formula & symmetry & theory & remark & net magnetic moment [μB/atom] \\
\hline
Y$_3$MgAl & Cmcm & DFT-PBEsol & - & 0.00 \\
iridium ditelluride & C2/m & DFT-r2SCAN & - & 0.00 \\
γ-calcium orthosilicate & - & DFT-r2SCAN & - & 0.00 \\
Ba$_2$Sn$_3$O$_8$ & C2/m & r2SCAN+rVV10 & - & 0.00 \\
Ca$_3$Au$_2$Bi & P-3m1 & r2SCAN+rVV10 & - & 0.00 \\
Ga2C4As2N2H16S7 & C2/c & r2SCAN+rVV10 & - & 0.00 \\
La$_3$SbN$_2$ & C2/m & DFT-r2SCAN & - & 0.00 \\
GaV$_2$O$_4$ & I4$_1$/amd & r2SCAN+U & - & 0.00 \\
CrOF & Pmn2$_1$ & r2SCAN+U & - & 0.00 \\
LaRhTeO$_6$ & P312 & r2SCAN+rVV10 & - & 0.00 \\
Ag2HgSiSe4 & I-42m & r2SCANh & - & 0.00 \\
Hg$_5$Te$_4$S & R3m & HSEsol & - & 0.00 \\
MgHg4Te5 & I-4m2 & r2SCAN+rVV10 & - & 0.00 \\
Fe$_3$PaO$_8$ & Cmmm & r2SCAN+U & the magnetic order is undecided & 0.25 \\
Cs$_2$SbBr$_5$ & Pnma & r2SCAN+rVV10 & - & 0.00 \\
Sc2ZrTe4 & C2/m & DFT-r2SCAN & - & 0.00 \\